Computed values

Compound  Space group  Theory  G_Hill [GPa]  Aggregate Young's modulus Y (VRH) [GPa]  C11 [GPa]  C12 [GPa]  C13 [GPa]  C33 [GPa]
tetragonal In1 Ru3 Ta2  P4/mmm  PET-MAD-S 1.6 (machine-learned potential)  69.59  184.0  271.7  166.2  126.4  202.2